## GdSbSiO6 (P312, No. 149), temperature: 300
Boltzmann equation in r²SCAN results
mean relative phonon linewidth at room temperature (BTE, r2SCAN): 0.94 %
Wigner coherence term as a fraction of the total lattice thermal conductivity at room temperature (r2SCAN, Boltzmann transport): 1.55 %

## WB6O12 (R-3), temperature: 300
Boltzmann equation in r²SCAN results
average lattice thermal conductivity at room temperature from the Boltzmann transport equation with r2SCAN: 2.44 W/(m·K)
lattice thermal conductivity along the least conductive direction at room temperature (r2SCAN): 2.12 W/(m·K)
κph anisotropy (most conductive over least conductive direction) at room temperature in r2SCAN: 1.5
mean fractional phonon linewidth ⟨Γ/ω⟩ at room temperature from r²SCAN: 3.2 %
Wigner coherence term as a fraction of the total lattice thermal conductivity at room temperature (r2SCAN, Boltzmann transport): 14.33 %

## ScOF (scandium oxide fluoride) (Pca2_1, No. 29)
DFT (r2SCAN) results
bulk modulus B0: 148 GPa

## Be2CuNi (Fm-3m, No. 225), spin-orbit: if heavy
phonons alone in r²SCAN, at 300 K results
intrinsic (phonon-limited) resistivity ρ at room temperature: 5.26 micro-ohm cm
r2SCAN electron mean free path at room temperature, including any spin-orbit correction: 12.1 nm

## Pd4LiO5 (P4_2/m, No. 84)
DFT (r2SCAN) results
maximum on-site magnetic moment: 0.21 Bohr magnetons
magnetisation μ0M: 0.00 T
min(E_non-FM) − EFM: -5.4 meV per magnetic atom

## ScZnCu3Te4 (P-43m, No. 215)
DFT (r2SCAN) results
shear modulus: 25 GPa
Young modulus: 65 GPa

## GaSe2 (Pnnm, No. 58)
vdW-DF-cx results
volume: 24.9 Å³/atom

## antiperovskite AuCa3N
DFT (PBEsol) results
calculated band gap: 0.00 eV

## Mo2W2Ta5B2 (101) surface (Cmmm, No. 65)
DFT (r2SCAN) results
specific surface energy: 3.10 J m⁻²

## HoCrO3 (holmium orthochromite) (Pnma, No. 62)
PBEsol+U results
low-frequency dielectric constant: 16.3

## NiTi2Si2 (C2/m, No. 12)
DFT (r2SCAN) results
D_calc: 5.06 g/cm^3
energy above the convex hull of competing phases: 32 meV/atom
energy of cohesion: 5.48 eV/atom
Fermi-level density of states: 0.67 per eV per atom

## GaSiPN4 (I2_12_12_1, No. 24)
hybrid DFT (HSE06) results
calculated minimum direct energy gap: 5.01 eV